Simulation summary

[DFT (r2SCAN)] Mg₂Si₂P₃As (space group C2): a-axis length = 11.76 Å, unit-cell edge length b = 5.743 Å, unit-cell edge length c = 5.781 Å, D_calc = 2.646 g/cc, average distance from each atom to its closest neighbor = 2.334 Å, conventional unit cell angle β = 118.8 °
[r2SCAN0] MgS₂ (space group Pa3̄): calculated E_g^dir = 4.748 eV
[hybrid DFT (HSE06)] NaTe (space group R3m): D_calc = 3.852 g/cc, average distance from each atom to its closest neighbor = 3.002 Å, a-axis length = 4.994 Å, unit-cell edge length c = 18.03 Å, average distance from the Te site to its first coordination shell = 2.813 Å
[HSEsol] HgZnSn2P4 (space group I-4): cell volume per atom = 23.4 Å³ per atom
[TASK] Al₂PAsO₈ (space group Cmmm): electron effective mass = 0.43 mₑ
[DFT (r2SCAN)] NaAgS (space group P4/nmm): calculated band gap = 0.78 eV
[hybrid DFT (HSE06)] In3GaAlAs5 (space group R3m): calculated E_g^dir = 0.659 eV
[mBEEF] Ba2HfTiRh2Sb4 (space group C222): DOS near E_F (about ±0.2 eV) = 0.448 states/eV per atom
[rMS-RPBEl] MgAuGaSe₃ (space group Cm), on the lattice of MgAgGaSe3 (remark: doubtful: the gap is so narrow that the bands may be crossed or inverted): calculated band gap = 0.06 eV
[DFT (PBEsol)] HfZrGe₂O₈ (space group I4̄): electron effective mass = 0.84 mₑ
[DFT (r2SCAN)] ordered GaAs₀.₅Sb₀.₅ (space group P3m1), +2.4% uniaxial strain along [11-20], other dimensions held: strain energy per atom = 4.831 meV atom⁻¹, σ (uniaxial, tension positive) = 2.488 GPa
[DFT (PBEsol)] Y2Ru4Ge2AsP (space group Amm2) (remark: doubtful: it relaxed to a cell whose proportions differ from the given one's by over 8%): ΔE_f = -0.84 eV per atom